{"compound": "Li2FeO3", "space_group": "P3_1", "method": "r2SCAN+U", "largest site-resolved magnetic moment [Bohr magnetons]": 3.34, "saturation magnetisation μ_0M_s [T]": 0.93, "energy gain of the FM state over the most stable alternative spin configuration [meV per magnetic atom]": 26}
{"compound": "LiFe2F7", "space_group": "I2_12_12_1", "method": "r2SCAN+U", "largest site-resolved magnetic moment [Bohr magnetons]": 4.08, "saturation magnetisation μ_0M_s [T]": 0.00, "energy gain of the FM state over the most stable alternative spin configuration [meV per magnetic atom]": -72}
{"compound": "ThUSb2As2", "space_group": "I4/mmm", "method": "the free ion's multiplets", "theoretical free-ion effective moment per f ion at room temperature [Bohr magnetons]": 3.7}
{"compound": "Rb2CaMnF6", "space_group": "Fm-3m", "method": "r2SCAN", "largest site-resolved magnetic moment [Bohr magnetons]": 4.24, "saturation magnetisation μ_0M_s [T]": 0.36, "energy gain of the FM state over the most stable alternative spin configuration [meV per magnetic atom]": 0.0}